CoPtLu₂C₂ in Pmmm | MACE-MPA-0 (machine-learned potential) | bulk modulus 148 GPa
Co₂Pd in P-3m1 | GGA-PBE | calculated band gap 0.00 eV